Calculations on the reaction NH2* + H2O2 → OOH* + NH3 (surface group's replacement) on amorphous Si2N2O with 1.7 NH2, 3.4 OH and 3.4 NH per nm² (slab model with a 1.18 nm² lateral cell) with transition-state theory on r²SCAN+rVV10 (remark: not checked against measurements; its edge-sharing tetrahedra may be unusually reactive; one patch of a glass that a learned potential made) yield a log10(rate/s⁻¹) per free site from the gas at 1 Torr, 100 °C of 0.4, a log10(rate/s⁻¹) per free site from the gas at 1 Torr, 200 °C of 0.2, a log10(rate/s⁻¹) per free site from the gas at 1 Torr, 300 °C of 0.1, a log10(rate/s⁻¹) per free site from the gas at 1 Torr, 400 °C of 0.1, a base-10 logarithm of the rate constant (s⁻¹) at 100 °C, with the adsorbed state as the initial state of 2.0 and a base-10 logarithm of the rate constant (s⁻¹) at 200 °C, with the adsorbed state as the initial state of 3.9.
Calculations on interstitial C at the metastable form of the coincidence interface of C54 TiSi2(001) with N-terminated TiN(111) (one solute atom per 1.38 nm², matched at 7:19 surface cells, rotated by 4.2°, TiN strained by -3.1% and -3.6%, with a the shortest axis and c the longest) with r²SCAN (remark: not checked against measurements; an idealized interface, with no sites tried inside the TiN; the clean interface may be only metastable; the fracture surfaces are metastable; the host has moments that may be an artifact; the conductor would break within itself first) yield an energy to move a solute from an interstitial site in bulk TiSi2 to the TiSi2 fracture surface (negative if bound) of -2.14 eV.
With PBE0-D3(BJ), we obtain for the gas-phase reaction [ZnHBr]2 → 2 ZnHBr (remark: not checked against measurements) a heat of dissociation at 298 K of 72.3 kJ mol⁻¹ and a ΔrS(298 K, 1 bar) of 132 J/(mol K).
Calculations on a Cl atom (bonded to Si of the surface) of reacted ZrCl4 (split into Cl3FZr (with F from the slab, on F) and Cl (on Si)) on F–Si(100)(2×1) with one Si–F bond per dimer atom (adsorbate coverage of 0.85 per nm²) with HSE06 ΔSCF on r²SCAN+rVV10 geometries (remark: not checked against measurements; other products may be lower) yield a Cl 2p3/2 XPS chemical shift referenced to the Cl atom bonded to Zr in the free ZrCl4 molecule of -0.91 eV.
Calculations on Pd_6 cluster adsorbed on Co(0001) (adsorbed without reacting with the surface) with RPBE (remark: the same calculation in r2SCAN+rVV10 missed its lab check; a larger cell may hold a lower, longer shape) yield an energy of the heaped or upright form less the flat-lying form of 1.15 eV.
Calculations on wurtzite GaN doped with 8.33% La on the cation sites ((0001) film, -2% biaxial strain, one Ga44La4N48 SQS, single-domain) with GGA-PBEsol (remark: not checked against measurements) yield a stiffness tensor element c11 of 310 GPa, a stiffness tensor element c12 of 149 GPa, a stiffness tensor element c13 of 111 GPa, a stiffness tensor element c33 of 343 GPa and a stiffness tensor element c44 of 70 GPa.
Calculations on an isolated Zn atom dissolved in low-density a-SiO2 (charge state 0, averaged over cells) with DD-PBE0 on r²SCAN geometries (remark: not checked against measurements; the glass is a bond-switching model) yield an E_m (10 Å, from lowest-energy site) of 0.37 eV.
Calculations on the aqueous cleavage of the Si-N bond of Si(SiH3)(NH2)2-NHSiH3 (a cluster model of silicon-rich nitride) by water (helped by H3PO4) (3 further explicit waters, etchant at 1 mol/L, associative path) with PBE0-D3(BJ)/SMD//B3LYP-D4 (remark: this method missed its lab check; the change with temperature is unreliable; probably overstates the barrier, as another protonated group would leave first; ωB97M-V's Si-N barriers are far below those from measured etch rates) yield a per-bond log10 TST rate (rate in s⁻¹) for 1 M etchant at T = 80 °C of 5.3 and a per-bond log10 TST rate (rate in s⁻¹) for 1 M etchant at T = 160 °C of 6.4.
With PBE0-D3(BJ), we obtain for the gas-phase reaction InMe3(PMe3) → InMe3 + PMe3 an initial-state In-P bond length for the ligand that is lost of 2.715 Å, a total Mayer-Wiberg bond order to the leaving ligand of 0.53, a relaxed force constant of the dissociating bond of 52 N/m, a Bader fragment charge of the leaving ligand before dissociation of 0.17 e and an electronic dissociation energy to unrelaxed fragments of 95 kJ mol⁻¹.
With scalar-relativistic PBE0, we obtain for an isolated neutral S–Co atom pair (collision: head-on, energy: CM frame, electronic state: lowest found) (remark: not checked against measurements) an apsis of the collision at 1000 eV of 0.4701 Å and an apsis of the collision at 3000 eV of 0.3151 Å.
Calculations on an O atom (neighbours Ga at 1.85 Å (which has 4 O), Ga at 1.88 Å (5 O), Ga at 1.93 Å (3 O); 3.13 Å from the defect) at an O vacancy holding one H (charge 0; as H on metal; the missing O was bonded to 3 Ga; nearest metals Ga at 1.8 Å, Ga at 2.2 Å, Ga at 2.2 Å, Ga at 3.0 Å and Ga at 3.2 Å) in amorphous Ga2O3 with HSE06 on r²SCAN geometries (remark: a learned potential made the glass; this form is never the stable one in HSE06) yield a s-orbital spin population in the atom's PAW sphere of 0.011 electrons and a p component of the local spin magnetization in the PAW sphere of 0.062 electrons.
With r²SCAN-D4//ωB97X-D3(BJ), we obtain for the fragmentation of gaseous SiH3(OAc) into SiH3 and OAc⁻ upon electron capture (remark: not checked against measurements) a thermodynamic threshold (T = 0 K) of 1.49 eV.